Calculated properties

1. melt-quenched amorphous InGaZnO4 (quench rate 270 K/ps), O atom (bonded to 1 In, 1 Ga and 1 Zn; 3.90 Å from the defect) at interstitial H (charge -1; as a hydroxyl; nearest metals Zn at 2.6 Å, In at 2.6 Å, In at 2.7 Å, Ga at 3.0 Å and In at 3.4 Å): r²SCAN (remark: such values missed their lab check; a learned potential made the glass; metals trap two of the electrons, and in HSE06 such forms are almost never as stable as charge +1) ¹⁷O quadrupolar coupling constant C_Q 5.04 MHz, electric-field-gradient (EFG) asymmetry η 0.38